| Crystal | Symmetry | System | Method | Result |
|---|---|---|---|---|
| CrFeSb4 | No. 10 | (1 1 0) facet, t_film = 11.1 Å | DFT (PBEsol) | density of states within about 0.2 eV of the Fermi energy 0.701 states/eV per atom; spin polarisation near the Fermi level -34.41 %; largest single-site spin moment (m_max) 2.865 μ_B |
| ZrSn4S6Se4 | No. 156 | point defect N_S (site 4 of 6), 1/18 substitution | PET-OMat-S+D3(BJ) (machine-learned potential) | substitution energy E_sub 2.81 eV |
| MoWTi4Al6 | Cm | - | MS-PBEl | density of states within about 0.4 eV of the Fermi energy 0.707 states/eV per atom |
| Ti4Nb4Ir | No. 139 | (1 0 0) facet, t_film = 9.6 Å | HSEsol | density of states within about 0.2 eV of the Fermi energy 0.688 states/eV per atom |